1. La5Si3O (space group P63/mcm), N-on-O substitution, on 1 of 4 sublattice sites: r2SCAN meta-GGA a-axis lattice constant 8.946 Å, c-axis lattice parameter 6.756 Å, mean dopant–neighbour distance over the 6 closest atoms 2.614 Å, volumetric strain based on volume per atom 0.463 %
2. Pd3Tl2S2 (space group R-3m), neutral S-on-Tl antisite defect (6-fold site), 28-atom supercell, referenced to the pure elements: r2SCAN meta-GGA formation energy E_f 1.41 eV